crystal & symmetry & method & calculated electronic band gap E$_{g}$ with SOC included [eV] \\
\hline
GeLa$_{4}$Te$_{3}$ & Cmmm & HSE & 0.00 \\
Cu$_{6}$S$_{8}$WZr & F$\bar{4}$3m & r²SCAN & 1.39 \\